Simulation summary

Formula	Case	Method	Remark	Result
Sn replacing Si at the coincidence-lattice interface between Si-terminated CoSi$_2$(111) and β-Si$_3$N$_4$(0001)	most stable site, one solute atom per 0.49 nm², matched at 4:1 surface cells, rotated by 0°, Si3N4 strained by -1.2% and -1.2%	r²SCAN	an idealized interface, with no sites tried inside the Si3N4	shortest Sn-N distance from the solute 2.04 Å; shortest Sn-Co distance from the solute 2.41 Å; shortest Sn-Si distance from the solute 2.61 Å; Bader charge of the Sn solute 0.91 e; atomic volume of the Sn solute (Voronoi) 15.8 Å^3
gaseous Zn(nBu)	name: butylzinc	binary-encounter-Bethe (BEB) theory on G0W0 levels//ωB97X-D3(BJ)	not checked against measurements	⟨σ$_{ion}$ v⟩ for Maxwellian electrons at kT_e = 2 eV 7.9e-16 m³/s; ⟨σ$_{ion}$ v⟩ for Maxwellian electrons at kT_e = 3 eV 4.6e-15 m³/s; ⟨σ$_{ion}$ v⟩ for Maxwellian electrons at kT_e = 5 eV 2.4e-14 m³/s; ⟨σ$_{ion}$ v⟩ for Maxwellian electrons at kT_e = 10 eV 1.1e-13 m³/s